formula & theory & remark & result \\
\hline
step in which adsorbed H2O and adsorbed Br react to give adsorbed HBr and adsorbed OH on Mo(110) & harmonic transition-state theory on rev-vdW-DF2 & this method missed its lab check on barriers & 200 °C forward rate constant per site at unit coverages, log10(k/s⁻¹) -0.4; 300 °C forward rate constant per site at unit coverages, log10(k/s⁻¹) 1.9; 400 °C forward rate constant per site at unit coverages, log10(k/s⁻¹) 3.5; common logarithm of the rate constant of the back reaction in s⁻¹ per site, at 300 °C and unit coverages 11.3 \\
the reaction PF2O* → PFO* + F* on Ru(0001) & harmonic transition-state theory on rev-vdW-DF2 & this method missed its lab check on barriers & log10(kf/s⁻¹) at 200 °C 4.2; log10(kf/s⁻¹) at 300 °C 5.8; log10(kf/s⁻¹) at 400 °C 6.9; common logarithm of the rate constant of the back reaction in s⁻¹ per site, at 300 °C and unit coverages 6.6 \\
bond scission of adsorbed PH3 that gives PH2* and H* on iridium (111) & harmonic transition-state theory on optB88-vdW//rev-vdW-DF2 & the same calculation in rev-vdW-DF2 missed its lab check on barriers; the saddle is mainly another motion than the bond's breaking & log10(kf/s⁻¹) at 200 °C 8.6; log10(kf/s⁻¹) at 300 °C 9.1; log10(kf/s⁻¹) at 400 °C 9.5; common logarithm of the rate constant of the back reaction in s⁻¹ per site, at 300 °C and unit coverages 3.8; log10 of the fraction of gas-phase collisions with the surface that lead to reaction at 300 °C 0.0 \\
step in which adsorbed CH2C(O)CHC(CH2)O and adsorbed O react to give adsorbed CH2C(O)CHC(CH)O and adsorbed OH on Rh(111) & harmonic transition-state theory on rev-vdW-DF2 & this method missed its lab check on barriers & 200 °C forward rate constant per site at unit coverages, log10(k/s⁻¹) -3.3; 300 °C forward rate constant per site at unit coverages, log10(k/s⁻¹) -0.4; 400 °C forward rate constant per site at unit coverages, log10(k/s⁻¹) 1.6; common logarithm of the rate constant of the back reaction in s⁻¹ per site, at 300 °C and unit coverages 5.2 \\